Simulation summary

K$_3$Cu$_3$Sb$_2$ (R$\bar{3}$m, rhombohedral)
functional: r²SCAN+rVV10
energy of formation: -0.27 eV per atom

InGaHfS$_5$ (P$\bar{3}$m1, trigonal)
functional: r²SCAN+rVV10
holes' distance to the next band at their edge: 0.44 eV
electrons' least distance to the next band, among the states near their edge: 0.29 eV
holes' least distance to the next band, among the states near their edge: 0.09 eV
mean electron mass within the layers: 0.22 mₑ